At the r²SCAN level, GaIrPtTi [I-4m2, no. 119] shows a PDOS(EF) of titanium 3d orbitals per eV per atom of Ti of 0.22, a PDOS(EF) of iridium 5d orbitals per eV per atom of Ir of 0.055, a PDOS(EF) of platinum 5d orbitals per eV per atom of Pt of 0.066, a PDOS(EF) of gallium 4s orbitals per eV per atom of Ga of 0.003 and a PDOS(EF) of gallium 4p orbitals per eV per atom of Ga of 0.062.
According to r²SCAN, AuBi2Rh2 [P4/mbm, no. 127] has a ΔEf of 0.00 eV atom⁻¹.